With PET-MAD-S 1.6 (machine-learned potential), we obtain for a neutral Zn vacancy in ZnRuSrP (P4/nmm) (32-atom cell, from the pure elements) a formation enthalpy of 0.33 eV. With rMS-RPBEl, we obtain for a neutral Au-on-In antisite in Au3In4 (I-43d) (28-atom cell, Au-rich) (remark: doubtful: it includes the strain energy of another functional's geometry) a formation enthalpy of 0.03 eV.